Q: What does HSEsol give for a (110) slab of BaGa2Ge2 (Cmcm, #63) (12.2 Å thick) (remark: doubtful: it includes the strain energy of another functional's geometry)?
A: The surface energy is 0.89 J/m².

Task: estimate the PET-MAD-S 1.6 (machine-learned potential) result for a (11-20) slab of ordered In0.5Al0.5As (P3m1, #156) (16.6 Å thick).
Answer: surface energy 0.57 J/m²

Q: What does HSE give for a (010) slab of BaAgF6 (C2/m, #12) (11.5 Å thick) (remark: doubtful: it includes the strain energy of another functional's geometry)?
A: The surface energy is 0.14 J/m².

Task: estimate the PET-MAD-S 1.6 (machine-learned potential) result for a (110) slab of PdCu2Al (F-43m, #216) (4.2 Å thick).
Answer: surface energy 1.57 J/m²

Q: What does MACE-MPA-0 (machine-learned potential) give for a (110) slab of CrNi4 (I4/m, #87) (3.9 Å thick)?
A: The surface energy is 2.59 J/m².

Q: What does vdW-DF-C09 give for the (110) surface of Ti8Ta (I4/mmm) (6.1 Å film) (remark: doubtful: it includes the strain energy of another functional's geometry)?
A: The surface energy is 2.07 J/m².

Q: What does HSE give for the (11-20) surface of TaGe2 (P6222) (4.1 Å film) (remark: doubtful: it includes the strain energy of another functional's geometry)?
A: The surface energy is 1.54 J/m².

Task: estimate the WC result for a (110) slab of AlBiS2 (P2/c, #13) (9.6 Å thick) (remark: doubtful: it includes the strain energy of another functional's geometry).
Answer: surface energy 0.77 J/m²

Task: estimate the r²SCAN result for a (100) slab of LaFe2PN (Cmcm, #63) (7.5 Å thick).
Answer: surface energy 1.80 J/m²

Task: estimate the BEEF-vdW result for a (101) slab of Ca4AlSn3 (I4/mcm, #140) (13.3 Å thick) (remark: doubtful: it includes the strain energy of another functional's geometry).
Answer: surface energy 0.78 J/m²

Task: estimate the r²SCAN result for a (100) slab of CaCoSi (P4/nmm, #129) (5.8 Å thick).
Answer: surface energy 1.34 J/m²

Q: What does GGA-PBEsol give for a (110) slab of Hf4NbC2N3 (I4mm, #107) (4.5 Å thick)?
A: The surface energy is 1.85 J/m².